formula	space group	case	functional	remark	result
C	No. 227	(S_{C} + Hᵢ) complex, lowest-energy configuration for each charge state	DD-r2SCAN	-	relaxation volume (charge +1, Fermi level at the valence band top) 9.9 Å³; relaxation volume (charge +1, Fermi level at the conduction band bottom) 10.8 Å³; slope of the formation energy with tensile biaxial strain in the (001) plane (charge +1, Fermi level at the valence band top) -518 meV/%; slope of the formation energy with tensile strain under uniaxial stress along [110] (charge +1, Fermi level at the valence band top, minimum over orientations) -304 meV/%; slope of the formation energy with tensile strain under uniaxial stress along [110] (charge +1, Fermi level at the valence band top, maximum over orientations) -209 meV/%
diamond cubic Si	Fd-3m	Zn on Si's site next to interstitial Co, in its lowest form at each charge	DD-r2SCAN	-	relaxation volume (charge -1, Fermi level at the valence band top) 3.3 Å³; relaxation volume (charge -1, Fermi level at the conduction band bottom) 6.1 Å³; slope of the formation energy with tensile biaxial strain in the (001) plane (charge -1, Fermi level at the valence band top) -26 meV/%; slope of the formation energy with tensile strain under uniaxial stress along [110] (charge -1, Fermi level at the valence band top, minimum over orientations) -21 meV/%; slope of the formation energy with tensile strain under uniaxial stress along [110] (charge -1, Fermi level at the valence band top, maximum over orientations) -4 meV/%
zircon-type HfSiO₄	-	(La_{Hf} + Hᵢ) complex, lowest-energy configuration for each charge state	HSEsol	not checked against measurements	relaxation volume (charge +1, Fermi level at the valence band top) 18.0 Å³; relaxation volume (charge +1, Fermi level at the conduction band bottom) 21.6 Å³
zinc-blende ZnS	No. 216	Sn_{Zn} center, lowest-energy configuration for each charge state	DFT-HSE06	not checked against measurements	relaxation volume (charge +2, Fermi level at the valence band top) 18.9 Å³; relaxation volume (charge +2, Fermi level at the conduction band bottom) 39.2 Å³; slope of the formation energy with tensile biaxial strain in the (001) plane (charge +2, Fermi level at the valence band top) -73 meV/%; slope of the formation energy with tensile strain under uniaxial stress along [110] (charge +2, Fermi level at the valence band top) -37 meV/%